Calculated properties

Within r2SCAN+rVV10, a vacuum-separated ZrO2 (001) slab containing 6 cation planes and constructed from the tetragonal structure (space group P42/nmc) (both surfaces with 2 × (2 F in place of one O) per 26 Å² cell each, indexed to a 3.6 Å × 3.6 Å × 5.2 Å cell) (remark: not checked against measurements; it may have no barrier to the lower form; only metastable) is found to have a mean bond length of F bound to 3 cations (inside the film) of 2.24 Å and a mean Bader charge of F bound to 3 cations (inside the film) of -0.81 e.